crystal; symmetry; case; functional; result
ordered In0.5AlGa0.5O3; No. 146; -; DFT-PBE; effective mass of electrons 0.29 m_0
InCo(110) slab; No. 221; film 13.0 angstroms in thickness; vdW-DF-cx; maximum spin magnetic moment on a single atom 0.561 μ_B